DFT results

Q: What does r2SCAN with HSE06 band edges give for a H interstitial defect ($\mathrm{H_{i}}$) in CuBeGaSe$_{3}$ (#8)?
A: The transition level (+1/-1) above E$_{v}$ is 0.64 eV and the transition level (+1/-1) below E$_{c}$ is 1.15 eV.

Q: What does HSE06 give for Ga-site Zn ($\mathrm{Zn_{Ga}}$) in zinc-blende GaSb?
A: The net magnetic moment of the defect with charge -1 is 0 μB.

Q: What does r²SCAN give for the (11-20) surface plane of Er$_{3}$CuSiS$_{7}$ (#173) (top layer Er, then ErS, from the bulk band edges) (remark: 4f levels left out)?
A: The VBM depth below vacuum is 4.62 eV.

Task: estimate the r²SCAN result for the (0 0 1) surface plane of SrEr$_{2}$S$_{4}$ (#62) (top layer S, then S and Sr).
Answer: perpendicular relaxation of the outermost sulfur atoms away from the slab's central plane -0.05 Å

Task: estimate the r2SCAN+rVV10 with HSE06 band edges result for a N-site vacancy ($\mathrm{V_{N}}$) in Zn(N$_{3}$)$_{2}$ (#14) (4e site (0.41, 0.57, 0.82)).
Answer: donor level (+1/0) above E$_{v}$ 3.29 eV, donor level (+1/0) below E$_{c}$ 1.62 eV, acceptor level (0/-1) above E$_{v}$ 3.77 eV and acceptor level (0/-1) below E$_{c}$ 1.13 eV

Task: estimate the r2SCAN with HSE06 band edges result for Se-site N ($\mathrm{N_{Se}}$) in RuMo$_{2}$Se$_{4}$ (#2) (site multiplicity 2, Wyckoff letter i, coordinates 0.37, 0.63, 0.27) (remark: further charges may be stable).
Answer: PL FWHM (300 K, electron capture, initial charge 0) 0.17 eV

Task: estimate the r2SCAN with HSE06 band edges result for O vacancy in Zn4V2O9 (P21) (site 2a at 0.01 0.18 0.08, in the growth that favours it most) (remark: further charges may be stable).
Answer: defect formation energy at the valence band maximum (q = +2) -3.72 eV, defect formation energy at the valence band maximum (q = +1) -1.16 eV and defect formation energy at the valence band maximum (q = 0) 2.46 eV

Q: What does r²SCAN give for the (3 1 1) surface plane of VIrGe (#216) (top layer Ir, then Ge and, on the other side, top layer V, then Ge)?
A: The average surface energy is 2.61 J m-2 and the mean direction-averaged surface stress (tensile positive) is 1.5 N/m.

Task: estimate the r²SCAN result for the (1 0 0) surface plane of ordered Ba$_{0.25}$Sr$_{0.5}$Ca$_{0.25}$ (#225) (top layer a half-occupied layer of Sr, then BaCa).
Answer: work function 2.51 eV

Q: What does r2SCAN with HSE06 band edges give for a K antisite on the Cs site ($\mathrm{K_{Cs}}$) in CsK$_{2}$Ho(PO$_{4}$)$_{2}$ (#164) (in the growth environment that most promotes this defect)?
A: The defect formation energy at the valence band maximum (q = 0) is 0.35 eV and the defect formation energy at the valence band maximum (q = -1) is 7.73 eV.

Task: estimate the r²SCAN result for the (1 1 -1) surface plane of Zn$_{2}$Si$_{2}$As$_{3}$P (#5) (top layer ZnSiAsP, then ZnAs and, on the other side, top layer SiAs, then ZnAs).
Answer: average surface energy 0.81 J m-2, unoccupied surface-state position below the conduction band edge 0.71 eV and mean direction-averaged surface stress (tensile positive) 0.8 N/m

Task: estimate the r²SCAN result for the (0001) surface plane of GdAuSn (#186) (top layer a half-occupied layer of Gd, then Sn).
Answer: work function 2.78 eV

Task: estimate the r²SCAN result for the (1 0 0) surface plane of Sr$_{6}$SnO$_{8}$ (#225) (top layer O, then Sr$_{4}$O$_{2}$, from the bulk band edges).
Answer: EA 1.20 eV

Task: estimate the r2SCAN+U result for the (1 0 0) surface plane of VP$_{2}$O$_{7}$ (#43) (top layer O, then P, from the bulk band edges).
Answer: VBM depth below vacuum 8.16 eV

Q: What does r²SCAN give for the (1 1 0) surface plane of Mg$_{2}$C (#225) (top layer Mg$_{2}$C, then Mg$_{2}$C)?
A: The surface energy per unit area is 1.50 J m-2.

Task: estimate the r²SCAN result for the (1 0 0) surface plane of HfSn (#198) (top layer HfSn, then HfSn).
Answer: surface energy per unit area 1.18 J m-2